substitutional W on the Al sublattice at the Σ3 (112)/[1-10] STGB in L1_2 Al3Sc, most energetically favourable site, 1 impurity atom per 1.64 nm² by r²SCAN -> shortest W-Al distance from the solute 2.62 Å, shortest W-Sc distance from the solute 3.03 Å, Bader charge of the W solute -2.64 e, Voronoi volume of the W solute 18.3 Å³